Calculations on Ba2GeSe2S2 (space group P21/m) (on the lattice of Ba2SiSe2S2) with vdW-DF-cx (remark: doubtful) yield a harmonic mean of the directional hole effective masses of 0.418 m₀.
Calculations on LaHfPO6 (space group P312) (on the lattice of LaHfSbO6) with DFT-HSE06 (remark: doubtful) yield a harmonic mean of the directional hole effective masses of 3.547 m₀.